At the PBEsol level, CsKZn$_{2}$SbP (C2/m, No. 12) shows an energy of mixing from CsKZn2Sb2 and CsKZn2P2 in the P-3m1 structure of 19.80 meV/atom.
At the WC level, the (10-10) surface of Zr$_{3}$Rh$_{2}$AuAl$_{3}$ (P-62m, No. 189) (thickness t = 18.8 Å) shows a computed band gap of 0.00 eV.
At the r2SCAN level, the (100) surface of Sc$_{2}$Zn$_{2}$Sn (P4/mbm, No. 127) (thickness t = 10.2 Å) shows a surface energy of 1.29 J/m2.
At the HSE06 level, As replacing Se (As$_{\mathrm{Se}}$) (site 2 of 2) in Cd$_{2}$Hg$_{3}$S$_{3}$Se$_{2}$ (Imm2, No. 44) (substituted fraction x = 1/6) (remark: doubtful: a missing or small moment may come from starting with too little spin, or none) shows a substitution energy of 2.12 eV.
According to HISS, W replacing Nb (W$_{\mathrm{Nb}}$) (site 3 of 3) in 4H-niobium diselenide (substituted fraction x = 1/12) has a density of states within about 0.4 eV of the Fermi level of 0.578 states/eV per atom.
According to r2SCAN, N replacing O (N$_{\mathrm{O}}$) (site 2 of 3) in Ca$_{3}$MgO$_{4}$ (Pmmm, No. 47) (substituted fraction x = 1/16) (remark: doubtful) has a largest spin moment on one atom of 0.797 μB.
At the LDA level, neutral O at an interstitial site (O$_{\mathrm{i}}$) in VNi$_{2}$Zn (P4/mmm, No. 123) (periodic cell with 32 atoms) shows a density of states within about 0.4 eV of the Fermi level of 0.759 states/eV per atom.
According to LDA, the (110) surface of B2 TiRu (thickness t = 8.6 Å) has a work function of 4.48 eV.
According to r2SCAN, Re replacing Co (Re$_{\mathrm{Co}}$) in A15 V$_{3}$Co (substituted fraction x = 1/8) has a lattice constant a of 4.640 Å, a mean distance from the doped site to its 12 nearest neighbours of 2.626 Å and a change in volume per atom of 1.569 %.
According to PBEsol+U, Li6CuB4O10 (P1) has a largest spin moment on one atom of 0.656 μB.
According to PBEsol, the (110) surface of CaHe$_{2}$ZrF$_{6}$ (Fm-3m, No. 225) (thickness t = 9.0 Å) has an ionization potential of 8.34 eV.
According to PBEsol, Hf substituting for Ti in ScTiIrCo (F-43m) (1 in 8) has a lattice constant a of 6.189 Å, a mean distance from the doped site to its 8 nearest neighbours of 2.723 Å and a change in volume per atom of 1.140 %.